* SiMe4 adsorbed on hydroxylated bixbyite In2O3(111), with 3.4 bridging OH per nm², coverage 0.56 per nm², reacted: split into SiC3H9 (on O) and CH3O (with O from the surface, unbound), 1 Si-C bond opened: r2SCAN+rVV10 (remark: not checked against measurements; electrons probably enter the slab's conduction band, so it's sensitive to the cell and method; other products may be lower) reactive chemisorption energy, gas-phase reference (negative = exothermic) 0.05 eV
* Ta(NMe2)5 adsorbed on Ge(100)-(2×1), with one H on each dimer atom, coverage 0.78 per nm², reacted: TaC10H31N5 (with H from the surface, on Ge): RPBE-D3//r2SCAN+rVV10 (remark: not checked against measurements; other products may be lower) reactive chemisorption energy, gas-phase reference (negative = exothermic) -1.15 eV
* F2 on chlorinated rutile TiO2(110) (2.6 terminal Cl and 2.6 bridging Cl per nm²), coverage 0.87 per nm², reacted: split into 2 × F (on Ti), 1 F-F bond opened: rev-vdW-DF2//r2SCAN+rVV10 (remark: not checked against measurements; depends on the slab's thickness; other products may be lower) reactive chemisorption energy, gas-phase reference (negative = exothermic) -5.14 eV
* MoO2Cl2 on clean Si(111)-(2×2) with adatoms and rest atoms, coverage 0.65 per nm², reacted: split into MoO2Cl (on Si) and Cl (on Si), 1 Mo-Cl bond opened: rev-vdW-DF2//r2SCAN+rVV10 (remark: the same calculation in r2SCAN+rVV10 missed its lab check; other products may be lower) reactive chemisorption energy, gas-phase reference (negative = exothermic) -3.36 eV
* WF6 adsorbed on hydroxylated α-Al2O3(0001), with 5.1 terminal OH and 5.1 bridging OH per nm², coverage 0.73 per nm², reacted: WOF6 (with O from the surface, on Al): HSE06-D3//r2SCAN+rVV10 (remark: not checked against measurements; other products may be lower) reactive chemisorption energy, gas-phase reference (negative = exothermic) -1.52 eV